[r2SCAN molecular dynamics] initially bare TiN(100), then modified (N replaced by O: 1.4 per nm²), recoil ejection of Ti from the surface, kick along the outward normal to the Ti atom, which has 4 Ti-N and 1 Ti-O bonds to the surface and lies 0.20 Å below the highest atom, 0.71 nm² cell at 0 K, one trajectory after a recoil of 8.854 eV: magnetic moment within the Ti's atomic spheres (at 9.01 fs) = 0.80 μB, magnetic moment within the Ti's atomic spheres (at 18.96 fs) = 1.25 μB, magnetic moment within the Ti's atomic spheres (at 28.37 fs) = 1.61 μB, magnetic moment within the Ti's atomic spheres (at 42.15 fs) = 1.93 μB, magnetic moment within the Ti's atomic spheres (at 58.84 fs) = 2.28 μB, magnetic moment within the Ti's atomic spheres (at 81.29 fs) = 2.42 μB